[HSE06 hybrid DFT] TaBaCN (space group P4/nmm): volume = 17.3 A^3/atom